Crystal & Space group & Method & Result \\
\hline
TaNbTe8 & P422 & PBEsol & polycrystalline shear modulus in the Voigt-Reuss-Hill approximation 21.77 GPa; polycrystalline Young's modulus (Hill) 55.34 GPa; maximum phonon frequency at Γ (simulation cell) 222.5 1/cm; ν_VRH 0.271; longitudinal wave speed cL in a polycrystal 3.026 km s⁻¹; polycrystalline shear wave velocity 1.696 km s⁻¹ \\
Cu3 In2 Pd4 & C2/m & PET-MAD-S 1.6 (machine-learned potential) & polycrystalline shear modulus in the Voigt-Reuss-Hill approximation 37.05 GPa; polycrystalline Young's modulus (Hill) 101.2 GPa; maximum phonon frequency at Γ (simulation cell) 198.5 1/cm; ν_VRH 0.366; longitudinal wave speed cL in a polycrystal 4.087 km s⁻¹; polycrystalline shear wave velocity 1.880 km s⁻¹ \\
Ag1 Li1 O4 S1 & I-4 & PBEsol & polycrystalline shear modulus in the Voigt-Reuss-Hill approximation 11.60 GPa; polycrystalline Young's modulus (Hill) 32.27 GPa; elastic stiffness constant C11 65.15 GPa; elastic stiffness constant C12 37.12 GPa; elastic stiffness constant C13 44.94 GPa \\
CuAl2-type CuIn2 & I4/mcm & PET-MAD-S 1.6 (machine-learned potential) & polycrystalline shear modulus in the Voigt-Reuss-Hill approximation 18.17 GPa; polycrystalline Young's modulus (Hill) 50.03 GPa; elastic stiffness constant C11 101.6 GPa; elastic stiffness constant C12 46.01 GPa; elastic stiffness constant C13 54.70 GPa; elastic stiffness constant C33 94.20 GPa \\
Cd2 S3 Se2 Zn3 & Imm2 & Stillinger-Weber (force field) & polycrystalline shear modulus in the Voigt-Reuss-Hill approximation 32.62 GPa; polycrystalline Young's modulus (Hill) 84.54 GPa; ν_VRH 0.296; longitudinal wave speed cL in a polycrystal 4.794 km s⁻¹; polycrystalline shear wave velocity 2.582 km s⁻¹; θD^el 302.1 K \\
Al1 As3 In4 N2 & R3m & PET-OMat-S (machine-learned potential) & polycrystalline shear modulus in the Voigt-Reuss-Hill approximation 26.12 GPa; polycrystalline Young's modulus (Hill) 69.21 GPa; elastic stiffness constant C11 99.65 GPa; elastic stiffness constant C12 42.94 GPa; elastic stiffness constant C13 44.60 GPa; elastic stiffness constant C33 134.1 GPa \\
Ba3 Ga1 Ge6 Pd3 Si2 & Fmm2 & PET-OMAD-S (machine-learned potential) & polycrystalline shear modulus in the Voigt-Reuss-Hill approximation 38.77 GPa; polycrystalline Young's modulus (Hill) 98.95 GPa; maximum phonon frequency at Γ (simulation cell) 279.5 1/cm; mixing enthalpy with respect to I4mm BaPdSiGe2 and I4mm BaPdGaGe2 -1.439 meV per atom; ν_VRH 0.276; longitudinal wave speed cL in a polycrystal 4.266 km s⁻¹ \\
Ir3 Ni1 & P4/mmm & PET-OMat-S (machine-learned potential) & polycrystalline shear modulus in the Voigt-Reuss-Hill approximation 168.7 GPa; polycrystalline Young's modulus (Hill) 424.7 GPa; elastic stiffness constant C11 547.4 GPa; elastic stiffness constant C12 155.1 GPa; elastic stiffness constant C13 212.0 GPa; elastic stiffness constant C33 403.0 GPa \\